cubic ZrRhBi (F-43m, no. 216), +2% biaxial (001) strain at constant perpendicular cell length
functional: DFT (r2SCAN)
lowest optical phonon frequency at Γ (imaginary shown as negative): 144.6 cm⁻¹

monoclinic gadolinium tantalate (P2/c, no. 13), +4.5% [010]/[100] shear strain
functional: PET-OMat-S (machine-learned potential)
lowest optical phonon frequency at Γ (imaginary shown as negative): 94.48 cm⁻¹

TiSn3Te3S5 (Pm)
functional: rVV10
density of states N(E) averaged over approximately EF ± 0.4 eV: 0.318 states/eV per atom
GH: 13.74 GPa
isotropic Young's modulus in the Voigt–Reuss–Hill (VRH) scheme: 35.36 GPa
maximum zone-centre vibrational frequency of the computational cell: 322.9 cm⁻¹
Poisson's ratio from the Hill-averaged bulk and shear moduli: 0.287

K2ScInO4 (P2/m)
functional: DFT (r2SCAN)
calculated energy band gap: 3.59 eV